{"formula": "Ag4Au3Cd4", "sg": "Immm", "xc": "Meep, on r²SCAN", "wire-grid extinction ratio at 248 nm [dB]": 11.2, "wire-grid transmittance at 248 nm [%]": 35}
{"formula": "HfS", "sg": "P6_3/mmc", "xc": "rev-vdW-DF2", "density [g/cm³]": 10.20, "energy above competing phases [meV/atom]": 133, "states at Fermi level [per eV per atom]": 0.13}
{"formula": "CsHgSbTe3", "sg": "P2_1/c", "xc": "r2SCAN", "volume [Å³ per atom]": 39.5}
{"formula": "(11-20)-oriented AcGaO3 surface", "sg": "R-3c", "xc": "r2SCAN", "surface energy [J/m²]": 1.27}
{"formula": "HfSnO3", "sg": "R3m", "xc": "Meep, on r²SCAN with the gap of HSE06", "efficiency of a flat lens's zone at 365 nm [%]": 86}
{"formula": "Sc3Hf4N8", "sg": "C2/m", "xc": "r2SCAN", "resistivity at 300 K [μΩ cm]": 21.6}
{"formula": "HfSn3O8", "sg": "Pmmm", "xc": "r2SCAN", "energy of formation [eV per atom]": -2.34}
{"formula": "Bi2ZrO4F2", "sg": "I4/mmm", "case": "start: r²SCAN", "xc": "GW (G0W0@r²SCAN)", "calculated band gap [eV]": 4.45}
{"formula": "RbGaSb4", "sg": "Pnma", "xc": "r²SCAN+rVV10", "shear modulus [GPa]": 18, "Young's modulus [GPa]": 44}
{"formula": "Tm2CdO2Cl4", "sg": "P-3m1", "case": "temperature: 300, mass of: Cd, mass: 65.4", "xc": "Boltzmann equation in r²SCAN+D4, with Cd's mass set to 65.4", "mean lattice thermal conductivity at 300 K by the Boltzmann equation in r2SCAN, with one element's mass changed [W/(m K)]": 7.25, "lattice thermal conductivity in its best direction at 300 K by the Boltzmann equation in r2SCAN, with one element's mass changed [W/(m K)]": 10.68, "lattice thermal conductivity in its worst direction at 300 K by the Boltzmann equation in r2SCAN, with one element's mass changed [W/(m K)]": 0.40, "ratio of the best direction's lattice thermal conductivity to the worst's at 300 K by the Boltzmann equation in r2SCAN, with one element's mass changed": 26.86, "mean lattice thermal conductivity with one isotope of each element at 300 K by the Boltzmann equation in r2SCAN, with one element's mass changed [W/(m K)]": 7.31, "mean width of the phonons, as a share of their frequency, at 300 K by the Boltzmann equation in r2SCAN, with one element's mass changed [%]": 2.00}
{"formula": "Ti2SnO6", "sg": "P321", "case": "(10-10) surface", "xc": "r2SCAN", "surface energy [J/m²]": 1.26}
{"formula": "ordered Mg0.5Zn0.5Sb2", "sg": "F222", "xc": "r²SCAN+rVV10", "shear modulus [GPa]": 18, "Young's modulus [GPa]": 46}
{"formula": "Ca3CdCo8O16", "sg": "Pm", "case": "temperature: 300", "xc": "Boltzmann equation in PET-MAD, on a structure that the potential relaxed and DFT didn't", "mean lattice thermal conductivity at 300 K by the Boltzmann equation in a learned potential [W/(m K)]": 17.51, "lattice thermal conductivity in its best direction at 300 K by the Boltzmann equation in a learned potential [W/(m K)]": 33.59, "lattice thermal conductivity in its worst direction at 300 K by the Boltzmann equation in a learned potential [W/(m K)]": 8.58, "ratio of the best direction's lattice thermal conductivity to the worst's at 300 K by the Boltzmann equation in a learned potential": 3.91, "mean lattice thermal conductivity with one isotope of each element at 300 K by the Boltzmann equation in a learned potential [W/(m K)]": 17.80, "mean width of the phonons, as a share of their frequency, at 300 K by the Boltzmann equation in a learned potential [%]": 0.67}
{"formula": "Sr2Ni2Cu", "sg": "P-3m1", "case": "spin-orbit: if heavy", "xc": "isotropic Eliashberg theory in r²SCAN", "superconducting temperature by isotropic Eliashberg theory in r2SCAN, with any correction for spin-orbit coupling [K]": 0.0}
{"formula": "Y7In3N2", "sg": "Cmmm", "xc": "r²SCAN, for the best-conducting or the mean polarisation", "remark": "above a zero of ε1 at 0.43 eV that is too damped to count", "energy of the lowest plasmon for the best-conducting or the mean polarisation [eV]": 8.41}
{"formula": "Sc6O5N", "sg": "C2/m", "xc": "r2SCAN", "energy of formation [eV per atom]": -3.01}